Computed values

* Ba₂PdZn₃Ge₄ (P4̄m2, #115): r²SCAN calculated E_gap 0.00 eV
* PuI₂Cl (Immm, #71): r²SCAN+rVV10 magnetic moment at the Pu site 4.75 μ_B, magnetic moment at the I site -0.05 μ_B
* C2H4N8O2Zn (C2/c): r²SCAN+rVV10 mean Bader charge on zinc atoms 1.40 e, mean Bader charge on carbon atoms 1.08 e, mean Bader charge on oxygen atoms -1.27 e, mean Bader charge on nitrogen atoms -0.45 e, mean Bader charge on hydrogen atoms 0.64 e
* ScPt2Sn2 (P21/m): r²SCAN shear modulus G 27.7 GPa, modulus of elasticity 76.2 GPa, Poisson coefficient 0.37, theoretical density 10.8 g/cm3, bulk modulus 95.7 GPa, elastic anisotropy index Aᵁ 2.0
* K₃ScTa₂O₈ (P3̄m1, #164): r²SCAN electron effective mass m* 1.30 m₀
* TiNb₄In (Cmmm, #65): r²SCAN 3d orbital population per Ti atom (occupied states) 2.8, occupied Ti 3d band center relative to the Fermi level -1.26 eV, 4d orbital population per Nb atom (occupied states) 4.3, occupied Nb 4d band center relative to the Fermi level -1.69 eV, 5s orbital population per In atom (occupied states) 1.1, occupied In 5s band center relative to the Fermi level -6.30 eV
* LaSc₃Zn₂ (P4/mmm, #123): r²SCAN ΔEf -0.24 eV atom⁻¹
* In₂GaTiBr₆ (P1̄, #2): r²SCAN+U+rVV10 energy above the ground-state hull 67 meV/atom, theoretical density 4.38 g/cm3
* NbPd₂Zn (P4/mmm, #123): r²SCAN mean Bader basin volume V_Bader of Nb 14.3 Å3, mean Bader basin volume V_Bader of Pd 17.2 Å3, mean Bader basin volume V_Bader of Zn 11.3 Å3
* Rh₃ZnAl₂ (P4/mmm, #123): r²SCAN ρ × λ (worst axis) 22.9 ×10⁻¹⁶ Ω m²
* ScRuSb2 (P4/nmm): r²SCAN N(EF) including spin-orbit coupling 0.37 per eV per atom
* Y₂Co₂In₃ (C2/m, #12): r²SCAN mean Bader charge on yttrium atoms 1.56 e, mean Bader charge on cobalt atoms -0.82 e, mean Bader charge on indium atoms -0.49 e